compound	case	method	remark	shortest interatomic distance from Mn [angstrom]
manganese interstitial in amorphous HfSiO4	charge state +3, ground-state site in each structural model, averaged over models	r2SCAN meta-GGA	this method missed its lab check; a learned potential made the glass	1.84